First-principles data

Within DFT-LDA, Hg₃SnSeTe₃ (P4/mmm) (remark: without LO-TO splitting) is found to have a top optical phonon of 146 cm-1.
Within MACE-MPA-0 (machine-learned potential), K₂SrMg₂S₄ (C2/m) (remark: without LO-TO splitting) is found to have a top optical phonon of 355 cm-1.
Within r²SCAN, AlPSSe₃ (P1) (remark: without LO-TO splitting) is found to have a top optical phonon of 508 cm-1.
AuPd (I41/amd) was studied in r²SCAN (remark: without LO-TO splitting), where its top optical phonon equals 180 cm-1.
ordered Ni₂Sn₀.₅Si₀.₅O₄ (F4̄3m) was studied in SevenNet-l3i5 (machine-learned potential) (remark: without LO-TO splitting), where its top optical phonon equals 771 cm-1.
Cu₂IrZn (P4/mmm) was studied in HSE (remark: without LO-TO splitting), where its top optical phonon equals 234 cm-1.
Within r²SCAN, RbKZnSn (P2₁/m) (+3.6% biaxial strain in the (001) plane, other dimensions held) (remark: without LO-TO splitting) is found to have a top optical phonon of 228 cm-1.
MgSnAsSb (R3m) was studied in PET-OMat-S (machine-learned potential) (remark: without LO-TO splitting), where its top optical phonon equals 282 cm-1.
Mg4HgO5 (I4/m) was studied in AM05 (remark: without LO-TO splitting), where its top optical phonon equals 588 cm-1.
Within GGA-PBEsol, CdTiSeO₆ (P312) (remark: without LO-TO splitting) is found to have a top optical phonon of 679 cm-1.
Ni₂Ga₂Al (P3̄m1) (+0.5% biaxial strain in the (0001) plane) was studied in HSE (remark: without LO-TO splitting), where its top optical phonon equals 345 cm-1.
Au₇Si (Fm3̄m) was studied in vdW-DF-cx (remark: without LO-TO splitting), where its top optical phonon equals 172 cm-1.
Within r²SCAN, bismuth oxytelluride (I4/mmm) (-1.6% biaxial strain in the (001) plane) (remark: without LO-TO splitting) is found to have a top optical phonon of 415 cm-1.
Li2TiN2 (P-3m1) was studied in r²SCAN (remark: without LO-TO splitting), where its top optical phonon equals 699 cm-1.
ordered Cd₀.₂₅Zn₀.₇₅Se (P4̄m2) was studied in DFT-LDA (remark: without LO-TO splitting), where its top optical phonon equals 237 cm-1.
Within r²SCAN, ordered PbHg₂Se₁.₅S₁.₅ (P1) (remark: without LO-TO splitting) is found to have a top optical phonon of 266 cm-1.
Within MACE-MPA-0 (machine-learned potential), FeSi-type PdAl (+1.5% shear strain between [110] and [001]) (remark: without LO-TO splitting) is found to have a top optical phonon of 301 cm-1.
TiPt₈ (I4/mmm) was studied in GFN1-xTB (tight binding) (remark: without LO-TO splitting), where its top optical phonon equals 159 cm-1.
Cs₂HgGeCl₆ (Fm3̄m) was studied in vdW-DF3-opt2 (remark: without LO-TO splitting), where its top optical phonon equals 242 cm-1.
Within HSE, Mn (R-3m) (at 10 GPa) (remark: without LO-TO splitting) is found to have a top optical phonon of 295 cm-1.
CdSnS₂ (R3̄m) (on the lattice of PbSnS2) was studied in GGA-PBEsol (remark: without LO-TO splitting), where its top optical phonon equals 201 cm-1.
Al4P3As (P-4m2) (-1.6% uniaxial strain along [100]) was studied in GGA-PBEsol (remark: without LO-TO splitting), where its top optical phonon equals 464 cm-1.
Hf₂ZrAl₃ (Cmmm) was studied in GGA-PBEsol (remark: without LO-TO splitting), where its top optical phonon equals 302 cm-1.
CoAgSn₂ (P3̄m1) was studied in GGA-PBEsol (remark: without LO-TO splitting), where its top optical phonon equals 227 cm-1.
GaBr₂I (P6₃/mmc) (-1.5% biaxial strain in the (11-20) plane, other dimensions held) was studied in r²SCAN (remark: without LO-TO splitting), where its top optical phonon equals 205 cm-1.
Au2AgIn2Sn (P-4m2) (-2.25% biaxial strain in the (001) plane, other dimensions held) was studied in r²SCAN (remark: without LO-TO splitting), where its top optical phonon equals 165 cm-1.
TiIrHgAl (F-43m) was studied in PET-MAD-S 1.6 (machine-learned potential) (remark: without LO-TO splitting), where its top optical phonon equals 260 cm-1.
Within PET-OMat-S (machine-learned potential), Ga3Al3Sb4As2 (P3m1) (remark: without LO-TO splitting) is found to have a top optical phonon of 326 cm-1.
Ba₂LaRuO₆ (R3̄) (+1.5% biaxial strain in the (0001) plane, other dimensions held) was studied in HSE (remark: not the ground state; without LO-TO splitting), where its top optical phonon equals 731 cm-1.
Within HSE, Ba2CoZnO2Se2 (P3m1) (remark: not the ground state; without LO-TO splitting) is found to have a top optical phonon of 618 cm-1.
WGe (P2₁3) (-4.5% uniaxial strain along [111]) was studied in HSE (remark: without LO-TO splitting), where its top optical phonon equals 328 cm-1.
Within HSE, Rb2Ag2SeTe (P-6m2) (-2% biaxial strain in the (10-10) plane) (remark: without LO-TO splitting) is found to have a top optical phonon of 160 cm-1.